Calculated properties

DFT (r2SCAN) gives SrPd$_{2}$H$_{3}$ in #139 a decomposition energy (negative if stable) of 27 meV/atom and a Fermi-level density of states of 0.11 per eV per atom.
PBEsol, harmonic predicts that NaMoO3 in Pm-3m (element: Na) has a lowest Γ-point optical phonon frequency (PBEsol, negative if imaginary) of 116 1/cm, a PBEsol maximum zone-center phonon frequency without the nonanalytic term of 630 1/cm, a min ω$_{ph}$(q) over cell-doubling q (PBEsol, < 0 if imaginary) of -72 1/cm, a PBEsol frequency of the most unstable phonon mode (negative, or 0 if no mode is unstable) of -72 1/cm, a PBEsol highest phonon frequency ω$_{max}$ of 863 1/cm and an octahedral tilt mode frequency (PBEsol, negative if imaginary) of -56 1/cm.
r2SCAN+rVV10 predicts that NaSc₄Se₅ in R3̄m has an E$_{f}$ of -1.8 eV per atom.
DFT (r2SCAN) gives MgRh$_{2}$Al in #225 an E$_{f}$ of -0.9 eV per atom.